Calculated properties

- isolated slab with 8 metal-atom layers built from bulk ferroelectric Pca21 HfO₂ in the (101) orientation, P ∥ c, NH₂⁻(ads) on the P+ face and H⁺(ads) on the P− face, 1 of each per 36 Å² cell: HSE06 on r²SCAN+rVV10 geometries (remark: this method missed its lab check; sensitive to the arrangement of H; the k-mesh can miss a band edge) IE from the bulk valence band edge (P⁺ face) 7.22 eV, depth of the bulk valence band maximum below the vacuum level of the negative polar face 6.79 eV